Simulation summary

PBEsol ΔSCF on r²SCAN+rVV10 geometries run on OH-terminated m-HfO2(-111) (terminal OH: 2.3 nm⁻², bridging OH: 2.3 nm⁻²), O atom (in C12H27HfO3; bonded to C and Hf) of the adsorbed product of the step O-H* + Hf(OtBu)4 → O-Hf(OtBu)3* + tBuOH, coverage 0.76 per nm² (remark: not checked against measurements; the product may have lower forms) finished: core-level O 1s binding-energy shift (relative to O bonded to C and Hf in gaseous Hf(OtBu)4) = -0.04 eV
DD-PBE0 on r²SCAN geometries run on an extra La atom in hydrogenated amorphous silicon carbonitride (SiCN:H) with 21% H, charge +1, mean over cells (remark: not checked against measurements; the glass is a bond-switching model; the guest binds to a flaw of the glass in some cells; a lower path may be missing; the glass settles at the lowest site, which raises the barrier) finished: diffusion barrier for 10 Å of travel starting at the global-minimum site = 4.32 eV
HSE06 run on Si, defect pair of a substitutional Ga dopant and a Mn interstitial defect, charge +1, spin 5/2, about C3v symmetry, nucleus: Si with 4 Si at 2.34 to 2.36 Å, 4.86 Å from the atom with the most spin, mean of 3 alike (remark: the isotropic part lacks core polarization) finished: ²⁹Si HFC Axx (principal value of smallest magnitude) = -3.15 MHz, intermediate-magnitude principal value of the ²⁹Si hyperfine tensor = -3.16 MHz, ²⁹Si principal hyperfine coupling constant of largest magnitude = -5.41 MHz
rev-vdW-DF2//r²SCAN+rVV10 run on TaCl5 on bare h-La2O3(0001), coverage 0.83 per nm², intact (remark: not checked against measurements) finished: Ead (negative values indicate attraction to the surface) = -2.89 eV